Calculated properties

## Hf2GaN (R-3m), (11-20) surface, 7.9 Å film
BLYP results
work function Φ: 2.79 eV

## In5AsSb4 (Cm), In_Sb^0 center (site 3 of 4), 30-atom cell, from the pure elements
SG4 results
remark: doubtful: it includes the strain energy of another functional's geometry
energy of formation: 1.37 eV